First-principles data

Formula	Case	Functional	Wiberg bond order from Ca to the ligand's carbonyl O	WBI_min(Ca–OH2)	Greatest Ca–O_w Wiberg index among the water ligands
[Ca(C5H7O2)(H2O)5]+ in aqueous media	pentagonal bipyramidal, singlet, ligand bound by 2 carbonyl O; ligand, in any protonation state: acetylacetonate	ωB97M-V/SMD//B3LYP-D4 with no outer waters	0.07	0.05	0.06